Computed values

At the HSE06 level, orthorhombic Cu₃SnF₈ (C222, no. 21) shows a max. abs. magnetic moment per Cu atom (within atomic spheres) of 0.57 μB.
At the HSE06 level, triclinic K₆Co₃Cl₁₄ (P1, no. 1) shows a max. abs. magnetic moment per Co atom (within atomic spheres) of 3.07 μB and a max. abs. magnetic moment per Cl atom (within atomic spheres) of 0.18 μB.
At the HSE06 level, monoclinic Na₃Hg₂PdO₆ (C2/m, no. 12) shows a max. abs. magnetic moment per O atom (within atomic spheres) of 0.24 μB and a max. abs. magnetic moment per Hg atom (within atomic spheres) of 0.14 μB.
At the HSE06 level, K2BaAcF8 (I-4m2) shows a max. abs. magnetic moment per F atom (within atomic spheres) of 0.12 μB.